Simulation summary

## CTe2 in Pbcn
r²SCAN+D3(BJ) results
remark: doubtful
hole mass (harmonic mean over directions): 0.394 m_e

## Cd2Hg3S4Se in Imm2
DFT (r2SCAN) results
hole mass (harmonic mean over directions): 0.123 m_e

## ordered Ba$_{0.5}$Ca$_{0.5}$ZrO$_{3}$ in Amm2, no. 38
DFT-PBEsol results
remark: doubtful
hole mass (harmonic mean over directions): 1.823 m_e

## C$_{6}$H$_{4}$BrNO in P2$_{1}$, no. 4
r²SCAN+D3(BJ)-ATM results
hole mass (harmonic mean over directions): 3.786 m_e